DFT results

At the PBEsol level, Pca2₁ Hf0.5Zr0.5O2 with 6.25% Ce on the cation sites ((111)-oriented film at +3% biaxial strain, single Hf15Zr15Ce2O64 special quasirandom structure) (remark: not checked against measurements) shows a lattice constant a of 5.328 Å, a cell parameter b of 5.131 Å and a lattice parameter c of 5.132 Å.